First-principles data

* cubic lithium zinc cadmium chloride (Li4ZnCdCl8) (No. 216): SCAN (remark: doubtful: it includes the strain energy of another functional's geometry) alloy formation enthalpy from the I41/amd parent compounds Li2ZnCl4 and Li2CdCl4 4.262 meV per atom